Simulation summary

crystal; space group; system; method; result
orthorhombic Cu₃BiSe₄; Pmn2₁, #31; -; GGA-PBEsol; average volume per atom 23 A^3/atom
trigonal ordered Hf₀.₅Zr₀.₂₅Ti₀.₂₅N; P3m1, #156; substitutional C on the N site (C(N)) (next to 6 Hf), 1/16 substitution; TM; electronic DOS in a window of about ±0.4 eV centered on the Fermi energy 0.282 states/eV per atom
tetragonal Sr₂Rh₄AgSn₃; P-4m2, #115; -; TASK; electronic DOS in a window of about ±0.4 eV centered on the Fermi energy 0.385 states/eV per atom
trigonal IrCoPbO₆; P312, #149; neutral Pb self-interstitial (Pbᵢ), cell size N_atoms = 27; GGA-PBEsol; electronic DOS in a window of about ±0.4 eV centered on the Fermi energy 0.513 states/eV per atom
triclinic ordered BaGaAlSe₂.₅S₁.₅; P1, #1; -; GGA-PBEsol; average volume per atom 27 A^3/atom
TiMo2Si2C5; R3m; neutral Ti vacancy, 40-atom cell; r2SCAN+SOC; electronic DOS in a window of about ±0.4 eV centered on the Fermi energy 0.345 states/eV per atom
alpha-TiCr₂; -; substitutional In on the Ti site (In(Ti)), 1/8 substitution; MACE-MPA-0 (machine-learned potential); substitution energy E_sub 0.7 eV
rhombohedral PtNi₂Cu₄; R3m, #160; -; PET-OMat-S (machine-learned potential); B0 174 GPa